Computed values

Ni3B (Pnma) (at 600 K) was studied in r2SCAN (remark: metallic, and in good metals electrons carry most of the heat; by r2SCAN, their part is 43 W/(m K) at 300 K; the lattice part leaves out scattering by electrons, so may be too high), where its phonon thermal conductivity equals 3.4 W/mK, its lattice contribution to thermal conductivity in the isotopically pure limit equals 3.5 W/mK, its lattice thermal conductivity κL for 100 nm grains equals 2.9 W/mK, its phonon thermal diffusivity Dph equals 0.80 mm²/s, its isochoric heat capacity per unit volume equals 4.31 MJ/(m³ K) and its heat-capacity-weighted mean anharmonic linewidth relative to frequency (%) equals 3.9.